DFT results

TaWS₂Se₂ (#156) (ε_biax = +3% in the (0001) plane) was studied in r2SCAN+D3(BJ) (remark: without LO-TO splitting), where its highest-frequency Γ mode without LO–TO splitting equals 394 cm^-1. Within r2SCAN, Ba₄Si₃O₁₀ (#139) (remark: doubtful) is found to have a hole eff. mass (directional harmonic avg.) of 1.448 mₑ. LiCu3 (Pm-3m) was studied in vdW-DF2 (remark: doubtful), where its average Fermi velocity equals 8.023 10⁵ m/s. Within PBEsol, Sc₃PtNi₂ (#123) is found to have a ρ × λ parallel to the c axis of 8.195 10⁻¹⁶ Ω m². Within HSE06, BeCd4S5 (I-4) (at 1 GPa) is found to have a calculated VBM–CBM gap of 2.6 eV. Within r2SCAN, Ti₃Co₂Ag₃ (#189) (in the Ti₃Co₂Cu₃ lattice) is found to have a mean nearest-neighbour distance of 2.481 Å and a ⟨d⟩ from the Ag site to its 12 NNs of 2.717 Å. Within PBEsol, Ti₃MoIn₂ (#123) (remark: without LO-TO splitting) is found to have a highest-frequency Γ mode without LO–TO splitting of 302 cm^-1. Within HSE06, L12 NbRu₃ (#221) (ε_biax = -1.6% in the (111) plane) is found to have a volume of 14 Å³ per atom. Zr3Ti3Zn2Si (P-62m) was studied in HISS, where its calculated VBM–CBM gap equals 0.0 eV. 2H-TaS₂ (+3% equibiaxial strain in (0001), other strain components zero) was studied in r2SCAN+D3(BJ), where its calculated VBM–CBM gap equals 0.0 eV. Au2InO4 (I41/a) (on the lattice of Cu2InO4) was studied in HSE06, where its DOS within ~0.4 eV of EF equals 0.332 states/eV per atom. Within r2SCAN+SOC, Al₈P₄As₃Sb (#156) (-2.25% uniaxial deformation along [11-20]) is found to have an E_strain of 4.504 meV atom⁻¹ and an applied uniaxial stress (σ > 0 for tension) of -2.888 GPa. Within r2SCAN, RbReCl₆ (#148) (ε_biax = +1% in the (10-10) plane) is found to have a unit cell dimension c of 8.674 Å, a calculated density of 3.670 g/cm^3, a mean nearest-neighbour distance of 2.471 Å, a distance from rubidium to the closest atom in its first coordination shell of 3.531 Å, a largest Rb–ligand distance in the first coordination shell of 3.671 Å and a relative change in the (10-10) interplanar spacing of -0.844 %. Within PET-MAD-S 1.6 (machine-learned potential), TiRu2Sb (P4/mmm) is found to have a heat of formation of -0.4 eV per atom. Rb₄KH₅ (#166) was studied in PBEsol (remark: doubtful), where its effective mass of electrons equals 0.47 mₑ. W3Mo (Fm-3m) was studied in HISS, where its average Fermi velocity equals 6.780 10⁵ m/s. Within r2SCAN+D3(BJ)-ATM+SOC, ThSi2-type YSi2 (I41/amd) (+1.5% uniaxial strain along [100]) is found to have a DOS within ~0.2 eV of EF of 0.418 states/eV per atom, an E_strain of 1.105 meV atom⁻¹ and an applied uniaxial stress (σ > 0 for tension) of 1.061 GPa. TaMoW2 (Fm-3m) was studied in PBEsol, where its average Fermi velocity equals 7.877 10⁵ m/s, its arithmetic mean of the Voigt and Reuss shear moduli equals 121.2 GPa, its Hill Young's modulus EH equals 318.4 GPa, its second-order elastic constant C11 equals 470.1 GPa, its second-order elastic constant C12 equals 190.8 GPa and its second-order elastic constant C44 equals 110.3 GPa. Within BEEF-vdW, inverse Heusler Mn₂RuSn (#216) (-1.5% equibiaxial strain in (111), other strain components zero) is found to have a DOS within ~0.2 eV of EF of 1.053 states/eV per atom, an average Fermi velocity of 1.966 10⁵ m/s, a spin polarization near the Fermi level of -52.76 % and a highest spin magnetic moment among all atomic sites of 3.400 μB. Within PET-OMat-S+D3(BJ) (machine-learned potential), Ba₄Li₃AgSb₄ (#44) is found to have a bulk modulus K of 34 GPa. Ir₂RhCo₂ (#63) was studied in HISS (remark: doubtful: the cell isn't fully relaxed), where its calculated VBM–CBM gap equals 0.0 eV. Within PET-OMat-S (machine-learned potential), In2AlNSb2 (P3m1) is found to have a volume of 27 Å³ per atom. Sc₄Ge₂Br₃Cl (#8) was studied in HSE06+D3(BJ) (remark: doubtful: it includes the strain energy of another functional's geometry), where its heat of formation equals -1.7 eV per atom. Within PBEsol, Sr₂ZnO₃ (#71) is found to have a heat of formation of -2.3 eV per atom.